DFT results

AlCl adsorbed on Al-terminated θ-CuAl2(001) precovered with 15.7 Al per nm², cell cross-section 1.46 nm^2; rev-vdW-DF2 (remark: the surface itself rearranges; an adsorbed state may be short-lived); shortest bond from adsorbate Al to surface Al: 2.58 Å; Al-Cl bond length within the adsorbate: 2.13 Å
AlH2(acac) adsorbed on Al-terminated RuAl(100), acac: acetylacetonate; rev-vdW-DF2; shortest bond from adsorbate Al to surface Al: 2.63 Å; shortest bond from adsorbate Al to surface Ru: 2.70 Å; shortest bond from adsorbate C to surface Al: 2.26 Å; shortest bond from adsorbate O to surface Al: 1.85 Å; shortest bond from adsorbate H to surface Al: 1.81 Å; longest C-C bond length within the adsorbate: 1.52 Å